orthorhombic Al3P2As (No. 44) / MGGAC / directionally averaged hole effective mass (harmonic mean): 0.426 mₑ
rhombohedral Zn4SSeTe2 (No. 160) / r2SCAN / directionally averaged hole effective mass (harmonic mean): 0.280 mₑ
monoclinic Li2YInSeS3 (No. 6) / AM05 / directionally averaged hole effective mass (harmonic mean): 0.461 mₑ
Sc3In3ZrSe8 (R-3m) / HLE16 / directionally averaged hole effective mass (harmonic mean): 0.269 mₑ
orthorhombic Li2CaCl2Br2 (No. 65) / LDA / directionally averaged hole effective mass (harmonic mean): 0.887 mₑ
Mg3Sn2ZnO6 (Pm) / rVV10 / directionally averaged hole effective mass (harmonic mean): 1.691 mₑ / isotropic shear modulus μ (Hill approximation): 43.57 GPa / Hill Young's modulus EH: 114.0 GPa / ν_VRH: 0.308 / polycrystalline longitudinal elastic wave velocity vl: 5.660 km s⁻¹
cubic MgCuP (No. 216) / TASK / directionally averaged hole effective mass (harmonic mean): 0.326 mₑ
Ba2LiO2Br (R-3m) / r2SCAN (remark: doubtful) / directionally averaged hole effective mass (harmonic mean): 2.091 mₑ
rhombohedral Sr2SBr2 (No. 166) / rVV10 / directionally averaged hole effective mass (harmonic mean): 0.802 mₑ / isotropic shear modulus μ (Hill approximation): 12.18 GPa / Hill Young's modulus EH: 31.13 GPa / elastic constant C11: 52.11 GPa / elastic constant C12: 15.32 GPa
rhombohedral Sn3H12GaN (No. 160) / rVV10 / directionally averaged hole effective mass (harmonic mean): 1.146 mₑ
rhombohedral Mg4Se3O5 (No. 146) / r2SCAN / directionally averaged hole effective mass (harmonic mean): 1.612 mₑ
monoclinic CsVCl6 (No. 12) / PBEsol (remark: doubtful) / directionally averaged hole effective mass (harmonic mean): 2.124 mₑ
orthorhombic Na2AgAuF8 (No. 69) / r2SCAN / directionally averaged hole effective mass (harmonic mean): 2.580 mₑ / max. Γ phonon freq. (computed cell): 579.3 cm^-1 / mixing enthalpy with respect to I4/mcm NaAgF4 and I4/mcm NaAuF4: 0.991 meV per atom
trigonal Al4PAsSb2 (No. 156) / PBEsol / directionally averaged hole effective mass (harmonic mean): 0.261 mₑ / isotropic shear modulus μ (Hill approximation): 32.77 GPa / Hill Young's modulus EH: 83.84 GPa / elastic constant C11: 110.9 GPa / elastic constant C12: 42.40 GPa
monoclinic SrZrPb2O7 (No. 5) / optB88-vdW / directionally averaged hole effective mass (harmonic mean): 2.048 mₑ
orthorhombic RbAgH2I4 (No. 23) / r2SCAN+D3(BJ) / directionally averaged hole effective mass (harmonic mean): 1.004 mₑ
orthorhombic Ga5As4Sb (No. 44) / r2SCAN / directionally averaged hole effective mass (harmonic mean): 0.102 mₑ
tetragonal K5AuO2Se (No. 123) / r2SCAN (remark: doubtful) / directionally averaged hole effective mass (harmonic mean): 2.276 mₑ
monoclinic InGaSeS (No. 6) / HLE16 / directionally averaged hole effective mass (harmonic mean): 1.066 mₑ
trigonal CsBaGaCl6 (No. 149) / PBEsol+D3(BJ) (remark: doubtful) / directionally averaged hole effective mass (harmonic mean): 2.004 mₑ
monoclinic Na2LaBiSe2S2 (No. 10) / r2SCAN / directionally averaged hole effective mass (harmonic mean): 0.525 mₑ / max. Γ phonon freq. (computed cell): 229.5 cm^-1 / mixing enthalpy with respect to P2/m Na2LaBiS4 and P2/m Na2LaBiSe4: 20.94 meV per atom
orthorhombic CsAg2Br3 (No. 71) / WC / directionally averaged hole effective mass (harmonic mean): 0.737 mₑ
orthorhombic LaGaSe2 (No. 31) / AM05 / directionally averaged hole effective mass (harmonic mean): 0.306 mₑ
tetragonal YInGa2N4 (No. 82) / MS2 / directionally averaged hole effective mass (harmonic mean): 1.303 mₑ
tetragonal BaGaAlS4 (No. 125) / BLYP (remark: doubtful) / directionally averaged hole effective mass (harmonic mean): 0.818 mₑ
MgThBr6 (C2/m) / optB86b-vdW / directionally averaged hole effective mass (harmonic mean): 1.538 mₑ
rhombohedral Cs3K2AgSb2 (No. 166) / LDA (remark: doubtful) / directionally averaged hole effective mass (harmonic mean): 1.039 mₑ
PbAt2 (P63mc) / rVV10 / directionally averaged hole effective mass (harmonic mean): 0.376 mₑ / isotropic shear modulus μ (Hill approximation): 7.28 GPa / Hill Young's modulus EH: 19.21 GPa / elastic constant C11: 26.32 GPa / elastic constant C12: 13.19 GPa / elastic constant C13: 13.51 GPa
monoclinic Mo3S4SeTe (No. 8) / revTPSS / directionally averaged hole effective mass (harmonic mean): 0.945 mₑ
Ba2MgCdZn2Se6 (C2/m) / r2SCAN (remark: doubtful) / directionally averaged hole effective mass (harmonic mean): 1.039 mₑ
cubic Ag2LiRhH6 (No. 225) / r2SCAN+D3(BJ)-ATM / directionally averaged hole effective mass (harmonic mean): 1.193 mₑ / max. Γ phonon freq. (computed cell): 2096 cm^-1
Zn2SnSiSb3P (P1) / r2SCAN / directionally averaged hole effective mass (harmonic mean): 0.132 mₑ / max. Γ phonon freq. (computed cell): 408.9 cm^-1 / mixing enthalpy with respect to I-4 Zn2SnSiP4 and I-4 Zn2SnSiSb4: 27.21 meV per atom